Calculated properties

formula & space group & case & theory & remark & result \\
\hline
Pd$_{2}$Au$_{8}$Ag & - & slab cut parallel to the (110) plane, thickness: approx. 8 Å, indexing: ordered cell & hybrid DFT (HSE06) & - & calculated band gap 0.00 eV \\
Ca$_{2}$RhIr$_{3}$Sn$_{4}$ & P$\bar{4}$m2 & V$_{Sn}^{0}$ center (site 2 of 3), pure-element reservoirs, 30-atom supercell & hybrid DFT (HSE06) & doubtful: it includes the strain energy of another functional's geometry & formation energy 2.66 eV \\